DFT results

According to DFT (r2SCAN), an undercoordinated In with one dangling bond, two bonds to P and one to O near the interface of Al$_{2}$O$_{3}$-capped, In-terminated InP(001) (0.4 Å into the InP from interface 1, its upper cation-terminated (001) face against Al$_{2}$O$_{3}$) (remark: one site in one model; one charge is only metastable; the same calculation in HSE06 failed its lab check on Si and SiC) has a thermodynamic charge transition level ε(0/-1) referenced to the InP valence band maximum of 1.17 eV.